Computed values

Formula, Symmetry, Case, Functional, Remark, Result
CuZr₂O₅, P2₁2₁2₁, -, r2SCAN, -, E_form -2.9 eV atom⁻¹
Sn2O, C222, -, r²SCAN+rVV10, -, computed bandgap energy 0.0 eV
BaNiInO₄, P2₁/c, -, r²SCAN+U, -, E_form -1.9 eV atom⁻¹
Fe₄Rh₃Pd, P4/mmm, -, r2SCAN, -, E_form -0.2 eV atom⁻¹
LaCuO₃, R3̄c, -, r²SCAN+U, -, rigidity modulus 71 GPa; Young's modulus 186 GPa
La₃RuPb, Cmcm, -, r2SCAN, -, first-step H₂ uptake by mass 0.56 %
Sr₂AgHgSnSb, P3m1, -, r²SCAN+rVV10, -, computed bandgap energy 0.0 eV
CaMnO3, Cmcm, (131) surface, r2SCAN, -, γ_surf 1.3 J/m²
strontium oxyorthosilicate, P4/ncc, -, r2SCAN, -, bulk modulus 63 GPa
NaNiRuO₄, Pmc2₁, -, r²SCAN+U, -, bulk modulus 131 GPa
Ba₂Ni₂O₅, R32, -, HSE06, -, E_form -1.8 eV atom⁻¹
LaNiMn2N3, Immm, -, r2SCAN, -, E_form -0.8 eV atom⁻¹
Gd₂Zn₂O₅, Pna2₁, -, r2SCAN, -, magnetization M 0.0 μB per atom
ScCr₃As₃, C2/m, -, r²SCAN+rVV10, -, E_form -0.6 eV atom⁻¹
Cu₃SnO₄, P2₁/c, -, r²SCAN+rVV10, the magnetic order is undecided, maximum local magnetic moment 0.58 μB; magnetic polarization J 0.13 T; unsigned degree of spin polarisation at EF 97 %; min(E_non-FM) − EFM 0.0 meV per magnetic atom
rubidium polyphosphate, C2/c, -, r2SCAN, -, magnetization M 0.0 μB per atom
Fe₃Ni₄, I4/mmm, -, r2SCAN, -, E_form 0.0 eV atom⁻¹
ZrMo₂N₄, P2₁2₁2₁, -, r2SCAN, -, computed minimum direct band gap 0.52 eV
BiCuInSe₄, R3̄m, -, r²SCAN+rVV10, -, E_form -0.4 eV atom⁻¹
MoCr2Mn2, I4/mmm, (114) surface, r²SCAN+rVV10, -, γ_surf 2.8 J/m²
Ag2MgO2, P-3m1, -, r2SCAN, -, E_form -1.2 eV atom⁻¹
YCo, P63/mmc, (21-30) surface, r2SCAN, -, γ_surf 1.4 J/m²
Cs4VS5, C2/m, start: HSE06, G0W0 from HSE06, -, "min. Eg^dir (G0W0, HSE06 start) 3.38 eV; G0W0 offset of the lowest direct gap above the band gap (HSE06 starting point) 0.02 eV"
La2HfO5, Cmc21, (021) surface, r2SCAN, -, γ_surf 0.9 J/m²